Calculated properties

Crystal; Symmetry; Case; Method; Remark; ΔEf [eV/atom]
B4Gd2Ni5; C2/m, #12; -; PBE+U; -; -0.48
Mg3HgF8; Pmmm; -; GGA-PBEsol; -; -2.95
CuGeTe2; P4/mmm, #123; -; r²SCAN; doubtful: it includes the strain energy of another functional's geometry; 0.07
CaIn2; Fd-3m, #227; -; r²SCAN; -; -0.47
MnNi2O6Ti; R3, #146; -; GGA-PBE; doubtful: it includes the strain energy of another functional's geometry; -1.68
BiSbSe3; -; nanosheet; GGA-PBE; -; -0.32
B8FeMo; C2/m, #12; -; GGA-PBE; -; -0.13
O8Ti3Zr; P-4m2, #115; -; LDA; -; -3.47
C2TaZr; R-3m, #166; -; PET-OMat-S (machine-learned potential); -; -0.81
GaSbTe3; -; nanosheet; GGA-PBEsol; -; -0.09
N7TiZr6; R-3m, #166; -; PET-OMat-S (machine-learned potential); -; -1.79
CdMg4S4Te; R3m, #160; -; GGA-PBE; -; -1.12